DFT results

| Crystal | Space group | Case | Theory | Ionization energy [eV] |
|---|---|---|---|---|
| NaSrAs | F-43m | (110) surface, 12.6 Å film | DFT-HSE06 | 3.92 |